With r2SCAN+rVV10//rev-vdW-DF2, we obtain for the reaction AlH3(N(CH3)3)* → AlH3* + N(CH3)3* on Al/Ni-terminated NiAl(110) precovered with 22.4 Ni per nm² (0.94 nm² of surface per periodic cell) (remark: the same calculation in rev-vdW-DF2 missed its lab check on clean surfaces' barriers; the barrier may be far too high, as the path may not begin at the reactant's lowest pose; may include the slab's own magnetism; only an estimate, as no saddle converged) a TS energy vs. gas-phase reactant of -2.28 eV. With r2SCAN+rVV10, we obtain for Ta(NMe2)5 adsorbed on bare C54-TiSi2(001) (coverage 0.64 per nm², reacted: split into TaC8H24N4 (on Si and Ti) and C2H6N (on Ti), 1 Ta-N bond opened) (remark: not checked against measurements; the thin slab distorts; the surface is metastable, as it has a lower form; other products may be lower) an E_ads for reactive adsorption from the gas phase (negative if exothermic) of -3.61 eV. With one-shot HSE06 on r2SCAN+rVV10 orbitals and geometries, we obtain for a free-standing (010) film of 4 cation layers cut from polar orthorhombic (Pca21) Hf0.5Zr0.5O2 (polar axis c, Hf and Zr in alternate planes, with 2 H2O taken up on each face per 27 Å² cell) (remark: not checked against measurements; sensitive to the arrangement of H; the k-mesh can miss a band edge) an energy from the valence band maximum to the vacuum level (average of both surfaces) of 7.88 eV, a mean of the top- and bottom-surface EAs of 1.93 eV and a calculated band gap (counting any surface states) of 5.95 eV. With r2SCAN+rVV10, we obtain for the reaction Si(NCO)4 → Si(NCO)3* + NCO* on clean (110) facet of Mo (cell footprint 1.12 nm²) (remark: this method missed its lab check on barriers) a ΔE‡ (from the adsorbed state) of 0.97 eV and an ETS relative to the separated reactants of -4.20 eV.